Task: estimate the r2SCAN+rVV10 result for RbBaInThTe5 (Cmc21).
Answer: net magnetization 0.0 Bohr magnetons per atom

Q: What does DFT-r2SCAN give for monoclinic Ti2Ca3N6 (C2/m)?
A: The formation enthalpy is -1.3 eV atom⁻¹.

Task: estimate the DFT-r2SCAN result for tetragonal InCu2Li2 (P41212).
Answer: net magnetization 0.0 Bohr magnetons per atom

Q: What does r2SCAN+U give for rhombohedral Mn3Na2Cl8 (R-3m)?
A: The volumetric mass density is 2.61 g/cm3 and the E_hull (compound itself excluded from the hull) is 0 meV per atom.